DFT results

FeCo2 in #63, (001) slab, 10.2-Å-thick slab | r²SCAN | density of states within about 0.2 eV of the Fermi energy 0.816 states/eV per atom | spin polarization ratio near the Fermi energy -68.75 % | maximum local spin moment 3.003 μB
Hf2Si (dihafnium silicide) in #140 | GGA-PBEsol | density of states within about 0.2 eV of the Fermi energy 0.400 states/eV per atom
TiNiSi2 in #31 | vdW-DF2 | density of states within about 0.2 eV of the Fermi energy 0.374 states/eV per atom
Ni2CuZn in #225 | GGA-PBE (remark: doubtful) | density of states within about 0.2 eV of the Fermi energy 0.300 states/eV per atom
Ni3Sn4 in #12, (001) slab, 5.0-Å-thick slab | GGA-PBEsol | density of states within about 0.2 eV of the Fermi energy 0.707 states/eV per atom
RhCoAl2 in #123, (110) slab, 6.2-Å-thick slab | GGA-PBE | density of states within about 0.2 eV of the Fermi energy 0.564 states/eV per atom | spin polarization ratio near the Fermi energy -17.90 % | maximum local spin moment 0.442 μB
ordered Hf0.5Ti0.5C in #123 | GGA-PBEsol | density of states within about 0.2 eV of the Fermi energy 0.150 states/eV per atom | GH 185.8 GPa | Hill Young's modulus EH 448.6 GPa | single-crystal elastic constant C11 497.8 GPa | single-crystal elastic constant C12 159.6 GPa | single-crystal elastic constant C13 107.5 GPa
NiFe in #166, (10-10) slab, 4.3-Å-thick slab | LDA | density of states within about 0.2 eV of the Fermi energy 1.142 states/eV per atom | spin polarization ratio near the Fermi energy -70.25 % | maximum local spin moment 2.937 μB
TiSi (titanium monosilicide) in #65, (100) slab, 9.1-Å-thick slab | GGA-PBE | density of states within about 0.2 eV of the Fermi energy 0.813 states/eV per atom
hexagonal Ni3Sn, (0001) slab, 10.5-Å-thick slab | WC (remark: doubtful) | density of states within about 0.2 eV of the Fermi energy 0.846 states/eV per atom
hcp cobalt, (0001) slab, 18.1-Å-thick slab | WC | density of states within about 0.2 eV of the Fermi energy 0.900 states/eV per atom | spin polarization ratio near the Fermi energy -64.76 % | maximum local spin moment 1.750 μB
rock-salt ZrN in Fm-3m, (001) surface, 15.9 Å film | LDA | density of states within about 0.2 eV of the Fermi energy 0.335 states/eV per atom
TiSeTe in R3m, sheet, 3 layers | PBE+D3(BJ) (remark: doubtful) | density of states within about 0.2 eV of the Fermi energy 0.484 states/eV per atom
PdInSn in #156, (11-20) slab, 3.4-Å-thick slab | r²SCAN (remark: doubtful) | density of states within about 0.2 eV of the Fermi energy 0.602 states/eV per atom
C54 TiSi2 in Fddd, (010) surface, 10.2 Å film | optB86b-vdW | density of states within about 0.2 eV of the Fermi energy 0.528 states/eV per atom
MoSi2-type Hf2Cu in I4/mmm, (001) surface, 5.5 Å film | GGA-PBEsol | density of states within about 0.2 eV of the Fermi energy 2.265 states/eV per atom
FeCoNi in P2/m, (001) surface, 18.2 Å film | vdW-DF | density of states within about 0.2 eV of the Fermi energy 0.879 states/eV per atom | spin polarization ratio near the Fermi energy -65.93 % | maximum local spin moment 2.831 μB
NbMoAs2 in #44, (100) slab, 10.0-Å-thick slab | GGA-PBE | density of states within about 0.2 eV of the Fermi energy 0.792 states/eV per atom
AlB2-type HfB2 in P6/mmm, (11-20) surface, 4.7 Å film | r²SCAN | density of states within about 0.2 eV of the Fermi energy 0.355 states/eV per atom
PdSi (palladium monosilicide) in #129, (001) slab, 20.1-Å-thick slab | GGA-PBEsol (remark: doubtful) | density of states within about 0.2 eV of the Fermi energy 0.271 states/eV per atom
MnFe2Ni3 in P2/m, (001) surface, 18.2 Å film | LDA | density of states within about 0.2 eV of the Fermi energy 1.164 states/eV per atom | spin polarization ratio near the Fermi energy 3.83 % | maximum local spin moment 2.797 μB
WSi2 (tungsten disilicide), film with its surfaces parallel to the (001) planes, roughly 12 Å in thickness, outermost Si sites occupied by Ge | GGA-PBE | density of states within about 0.2 eV of the Fermi energy 0.660 states/eV per atom
RuNi in R-3m | GGA-PBEsol | density of states within about 0.2 eV of the Fermi energy 1.429 states/eV per atom
V2MnCo in #123, (110) slab, 6.1-Å-thick slab | vdW-DF-cx | density of states within about 0.2 eV of the Fermi energy 0.849 states/eV per atom | spin polarization ratio near the Fermi energy 18.28 % | maximum local spin moment 0.486 μB